Calculated properties

Task: estimate the r2SCAN result for extra H atom at an interstitial site near the amorphous Y2O3/amorphous SiO2 interface (depth of 3.7 Å in amorphous Y2O3 from interface 1, 1 O neighbor(s) in charge state +1, 3 Y neighbor(s) in charge state -1) (remark: one site in one model; a metastable level in HSE06; includes a wider rearrangement of the stack; the H stays a proton, with its electrons on the stack's own atoms; its depth differs with its charge; the same calculation in HSE06 missed its lab check).
Answer: thermodynamic transition level ε(+1/0) relative to the valence band maximum of amorphous Y2O3 4.11 eV and thermodynamic transition level ε(0/-1) relative to the valence band maximum of amorphous Y2O3 0.34 eV